First-principles data

MoSrSiO₅ (C2/c); r²SCAN+U; avg. Bader vol. (Sr) 16.5 Å3; avg. Bader vol. (Mo) 10.7 Å3; avg. Bader vol. (Si) 2.9 Å3; avg. Bader vol. (O) 14.5 Å3
C16H15BrN2O (P-1); r²SCAN+rVV10; Br quadrupolar coupling magnitude 546 MHz; maximum bromine nuclear quadrupole resonance (NQR) frequency 274 MHz
Ag5Br5F2 (C2/m); r2SCAN; enthalpy of formation -0.65 eV/atom
CdCa₄O₅ (I4/m); r2SCAN; basal-plane hole effective mass 18 m0; m_h* along c 0.72 m0
C7H14ClN10O6Sm (P-1); r²SCAN+rVV10; principal EFG component V_zz at the Cl site -3.53 ×10²¹ V/m²; EFG asymmetry parameter η at the Cl site 0.96; Cl quadrupolar coupling magnitude 6.98 MHz; maximum chlorine nuclear quadrupole resonance (NQR) frequency 3.99 MHz
Sn₂Mg₃La₂ (C2/m); r2SCAN; density of states at the Fermi level 0.65 per eV per atom
Cs2Cd(SeO3)2 (R-3m); r²SCAN shifted to the HSE06 gap; refractive index extrapolated to infinite wavelength 1.80; ε_∞ 3.23; index of refraction at 589 nm 1.83; double refraction at long wavelengths 0.116; birefringence value (Δn) at λ = 589 nm 0.126; Abbe value 40
Al₆PtY (P4/mmm); r2SCAN; mean Bader effective charge Q_B of Y 1.60 e; mean Bader effective charge Q_B of Pt -4.32 e
NaLiPbBr4 (Imma); r²SCAN+rVV10; enthalpy of formation -1.43 eV/atom
SnPd₆V (P4/mmm); r2SCAN; resistivity–mean free path product along the worst axis 36.6 ×10⁻¹⁶ Ω m²
Sc₆GeP₂Se₃ (C2/m); r2SCAN; mean atomic volume 20.0 Å3/atom
Ga₄Cu₃PdCa₂ (P4̄m2); r2SCAN; interband ε_2 at 0.5 eV 84; interband ε_2 at 0.75 eV 59; interband ε_2 at 1 eV 35; interband ε_2 at 1.25 eV 24; interband ε_2 at 1.5 eV 20; interband ε_2 at 2 eV 13